Task: estimate the DFT (PBEsol) result for Ti3PdPt2In3 (P-6) (remark: doubtful: the cell and its end members may not have kept one structure).
Answer: ΔE_mix vs. P-62m TiPdIn and P-62m TiPtIn 12.53 meV atom⁻¹